DFT results

harmonic transition-state theory on r²SCAN+rVV10//rev-vdW-DF2 run on dissociation of adsorbed AlHCl into adsorbed AlCl and H on Mo(110) (remark: the same calculation in rev-vdW-DF2 missed its lab check on barriers) finished: log10 of the forward rate constant in s⁻¹ (200 °C) = 11.2, log10 of the forward rate constant in s⁻¹ (300 °C) = 11.6, log10 of the forward rate constant in s⁻¹ (400 °C) = 11.8, log10 of the backward rate constant in s⁻¹ (300 °C, per site at unit coverages) = 10.0
r²SCAN ΔSCF on r²SCAN+rVV10 geometries run on hydroxylated (001) face of anatase-phase TiO2 bearing 4.7 terminal OH groups per square nanometer, surface O atom (bonded to Ti, and to Mo of the adsorbate; 0.3 Å above the adsorbate-free surface's top heavy atom) beside the adsorbed product of the step O-H* + MoO2Cl2 → O-MoO2Cl* + HCl, surface coverage 0.78 nm⁻² (remark: its lab check passed, but had no case like this; the real surface's full reconstruction is left out; the product may have lower forms) finished: core-level O 1s binding energy (from the vacuum level of the adsorbate-free surface, calibrated to one measured line) = 536.16 eV, core-level O 1s binding-energy shift (relative to the substrate's own line) = 0.50 eV, initial-state part of the O 1s shift (relative to the substrate's own line) = 0.28 eV, final-state (screening) part of the O 1s shift (relative to the substrate's own line) = 0.22 eV
ωB97M-V//ωB97X-D3(BJ) run on gas-phase dissociative ionization e⁻ + MoO2(Me-amd) → MoO(Me-amd)⁺ + O + 2 e⁻, Me-amd: N,N'-dimethylacetamidinato (remark: not checked against measurements) finished: thermochemical threshold energy at 0 K = 12.97 eV
transition-state theory on optB88-vdW//r²SCAN+rVV10 run on a-HfO2 with an OH site density of 6.7 sites/nm², reaction O-H* + Hf(MeCp)2Me2 → O-Hf(MeCp)2Me* + CH4 (Hf(MeCp)2Me2 = dimethylbis(methylcyclopentadienyl)hafnium) at a full inhibitor layer of bis(dimethylamino)dimethylsilane (bound by SiMe2(NMe2)2 + H* → SiC4H12N* + C2H7N; 1.7 per nm²), A = 1.19 nm², P = 10 Pa (remark: not checked against measurements; crowded by its periodic images; one patch of a glass that a learned potential made; with estimated vibrations) finished: log10 of the net rate per site in s⁻¹, ignoring competing reactions (150 °C) = -13.7, log10 of the net rate per site in s⁻¹, ignoring competing reactions (250 °C) = -11.7, log10 of the net rate per site in s⁻¹, ignoring competing reactions (350 °C) = -10.3
PBEsol ΔSCF on r²SCAN geometries run on TiN(001)/a-HfO2/a-SiO2/TiN(001) with 1.7 nm⁻² of excess O, Si atom (bonded to 5 O at 1.63 to 1.81 Å; bonded to the added O; 3.8 Å into the amorphous SiO2 from the electrode's outer plane) at interstitial O (2.0 Å into the amorphous SiO2 from the electrode's outer plane) in a stack (remark: atoms' shifts narrowly missed their lab check; one small model of the interface; the frozen core made Si's shifts 12% too large in test molecules) finished: core-level Si 2p binding-energy shift (relative to the same atom without the defect) = -0.97 eV, initial-state part of the Si 2p shift (relative to the same atom without the defect) = -0.62 eV, final-state (screening) part of the Si 2p shift (relative to the same atom without the defect) = -0.35 eV
ωB97M-V//r²SCAN+rVV10 run on amorphous AlOF (a-AlOF), reaction Al* + 3 F* + HBr(g) → Al vacancy + AlF2Br(g) + HF(g) at a top Al atom (originally bonded to 4 F and 2 O), after surface restructuring, in a cell of 1.39 nm² (remark: r2SCAN+rVV10 missed its lab check on which materials etch; one site of one small amorphous model) finished: overall reaction energy per atom removed = 5.61 eV
LDA run on wurtzite-type AlN with zinc substituted on 8.33% and germanium on 8.33% of the cation sites, fully relaxed, single Al40Zn4Ge4N48 SQS, single domain (remark: the same calculation in r2SCAN+rVV10 missed its lab check) finished: piezoelectric constant d33 = 5.5 pm/V, piezoelectric constant d31 = -2.4 pm/V, piezoelectric constant d15 = -3.4 pm/V, piezoelectric constant d33,f of a clamped film (along c) = 4.10 pm/V
a collision-limit estimate on r²SCAN-D4//PBE0-D3(BJ) run on gas-phase reaction SnMe2(OH)2 → SnMe2(OH) + OH (remark: not checked against measurements) finished: log10 of an upper bound on the high-pressure rate constant in s⁻¹ (200 °C) = -23.8, log10 of an upper bound on the high-pressure rate constant in s⁻¹ (300 °C) = -16.5, log10 of an upper bound on the high-pressure rate constant in s⁻¹ (400 °C) = -11.4
RPBE//rev-vdW-DF2 run on IrH(PF3)4* fragmentation step giving IrH(PF3)3* + PF3* on an IrAl(110) slab with an Al/Ir mixed termination (remark: a lower path, on which other bonds change too, may exist; the reactant is unbound in this method, so this means little) finished: activation barrier from the adsorbed reactant = 1.76 eV
r²SCAN+rVV10 run on polar orthorhombic Hf0.5Zr0.5O2 (space group 29) with cation-site Sr at 3.12% and compensating O vacancies on 1.56% of the O sublattice, (001) thin film under -3% biaxial strain, one quasirandom Zr16Hf15SrO63 supercell finished: effective coordination number of O = 3.4, mean bond length of O = 2.112 Å
LAK on r²SCAN geometries run on amorphous 1:1:2 indium-gallium-zinc oxide, O atom (bonded to 2 In and 2 Zn; 3.90 Å from the defect) at interstitial H (charge -1; as H on metal; nearest metals Ga at 1.6 Å, Zn at 1.9 Å, Zn at 2.3 Å, In at 3.0 Å and Zn at 3.2 Å) (remark: such values missed their lab check; a learned potential made the glass; usually not the lowest form at this charge; includes a lasting rearrangement of the glass) finished: quadrupole coupling C_Q of ¹⁷O = 2.81 MHz
PBE0-D3(BJ)//ωB97X-D3(BJ) run on gaseous IrCp(CO), name: carbonyl(cyclopentadienyl)iridium (remark: the singlet is spin-contaminated, so the true gap may differ much; a ground state's spin is unsure) finished: electronic energy of the singlet relative to the triplet = 0.08 eV